Simulation summary

| formula | system | theory | remark | result |
|---|---|---|---|---|
| SiH4 adsorbed on α-quartz SiO2(10-10) with 7.6 vicinal silanols per nm² | molecular adsorption, coverage 0.76 nm⁻² | CCSD(T)-corrected RPA+rSE//r²SCAN+rVV10 | not checked against measurements | energy of adsorption, negative when adsorption is favorable -0.18 eV |
| NH2 adsorbed on fluorinated monoclinic HfO2(001) with 7.6 bridging F per nm² | molecular adsorption, coverage 0.95 nm⁻² | RPBE-D3//r²SCAN+rVV10 | not checked against measurements; one of several forms of this termination; the surface is metastable, as it has a lower form | energy of adsorption, negative when adsorption is favorable -1.10 eV |
| ZrCp(NMe2)3 adsorbed on bare α-Al2O3(0001) | coverage 0.73 per nm², intact | r²SCAN+rVV10 | not checked against measurements; partly dissociated, with a bond stretched by over 18%; at best metastable, as a reacted form is lower in r2SCAN+rVV10 | energy of adsorption, negative when adsorption is favorable -4.26 eV |
| NEt3 adsorbed on Si(100)-(2×1), with one OH and one H on each dimer, and every OH on the same side of the row | molecular adsorption, coverage 0.85 nm⁻² | HSE06-D3//r²SCAN+rVV10 | not checked against measurements | energy of adsorption, negative when adsorption is favorable -0.89 eV |
| NH3 adsorbed on Ru(0001) precovered with 2.0 CH2CHCHCH2 per nm² | 1.02 nm² cell | r²SCAN+rVV10//rev-vdW-DF2 | the same calculation in rev-vdW-DF2 missed its lab check on clean surfaces | Ead (negative = bound) -0.85 eV; adsorption energy difference from the bare surface (positive if weaker) 0.45 eV |